Computed values

Task: estimate the hybrid DFT (HSE06) result for W2RuNi (100) (I4/mmm, no. 139) (slab thickness = 5.7 Å).
Answer: electronic DOS in a window of about ±0.2 eV centered on the Fermi energy 0.592 states/eV per atom

Task: estimate the DFT (r2SCAN) result for a Si atom occupying a P lattice site (Si_P) in Cd3PI3 (Pm, no. 6) (1 in every 4 substituted).
Answer: calculated largest E_g near the Fermi energy 0.909 eV and calculated electronic gap between occupied and empty levels 0.211 eV

Task: estimate the DFT (r2SCAN) result for MoIr2Rh (Cmcm, no. 63).
Answer: lattice parameter a 5.495 angstrom, unit cell dimension b 9.488 angstrom and unit-cell edge length c 4.374 angstrom

Q: What does DFT (r2SCAN) give for a Co atom occupying a Cu lattice site (Co_Cu) in CuInSiTe4 (I-4, no. 82) (1 in every 5 substituted)?
A: The lattice parameter a is 6.248 angstrom, the unit-cell edge length c is 11.36 angstrom, the ⟨d_NN⟩ (dopant site, 4-fold coordination) is 2.550 angstrom and the relative change in mean atomic volume is 0.108 %.